DFT results

According to PBE, a (110)-oriented ScTaMnCo surface in P4mm (10.8 Å slab) (remark: doubtful) has a density of states within about 0.2 eV of the Fermi energy of 1.089 states/eV per atom.

According to SCAN, the (111) surface of L12 Pd3Sn in Pm-3m (6.9 Å film) (remark: doubtful: it includes the strain energy of another functional's geometry) has a surface formation energy of 1.27 J m-2.

According to LDA, a (100)-oriented Ga<sub>3</sub>P<sub>2</sub>As surface in I-4m2 (7.8 Å slab) has a VBM depth below vacuum of 5.33 eV.

At the PBE level, a (11-20)-oriented GaAl<sub>3</sub>AsSb<sub>3</sub> surface in R3m (4.3 Å slab) shows a calculated bandgap of 1.48 eV.